## t-phase ZrO2 (P42/nmc) with 6.25% Er (cation-site basis) and 1.56% compensating O vacancies (O-site basis), clamped to the polar phase's (111) plane at +2% biaxial strain, in its own lowest orientation, one quasi-random Zr30Er2O63 cell
r²SCAN results
remark: the same calculation in r2SCAN+rVV10 missed its lab check; the tetragonal cell is distorted, and is tetragonal only on average
mean static relative permittivity at constant strain: 40.5
static ε^S_33 in the film frame, fourfold axis at ~55° to the film normal: 28.3
smallest principal static relative permittivity, strain-clamped: 20.4
intermediate principal value of the clamped static dielectric tensor: 34.3
highest principal static relative permittivity at constant strain: 66.6

## TiO2:Al (rutile, 2 Al_Ti + 1 V_O in 8 f.u.), lowest arrangement found, (100) film at -2% biaxial strain, space group P1, the ideal rutile cell's axes, single domain at 0 K and fixed strain
PBEsol results
remark: the same calculation in r2SCAN+rVV10 missed its lab check; undoped rutile TiO2 comes out much too soft
mean static relative permittivity: 39.7
static relative permittivity along the film normal: 30.7
total (electronic + ionic) dielectric constant along a: 30.8
static dielectric tensor component ε_bb: 27.7
c-axis static dielectric constant: 60.7

## Al-substituted m-phase Hf0.5Zr0.5O2 (P21/c) with an Al cation fraction of 12.5% and a compensating O-vacancy fraction of 3.12%, stress-free, one quasi-random Hf14Zr14Al4O62 cell
r²SCAN results
mean static relative permittivity at constant strain: 18.9
smallest principal static relative permittivity, strain-clamped: 16.0
intermediate principal value of the clamped static dielectric tensor: 19.6
highest principal static relative permittivity at constant strain: 21.0

## tetragonal (P42/nmc) HfO2 with Ce on 12.5% of the cation sites, with the dopants clustered on neighbouring sites, stress-free, Hf28Ce4O64 cell
r²SCAN results
remark: the same calculation in r2SCAN+rVV10 missed its lab check; the tetragonal cell is distorted, and is tetragonal only on average; the cell is held, and may deform if free; functionals disagree widely
mean static relative permittivity at constant strain: 29.8
smallest principal static relative permittivity, strain-clamped: 21.0
intermediate principal value of the clamped static dielectric tensor: 31.7
highest principal static relative permittivity at constant strain: 36.7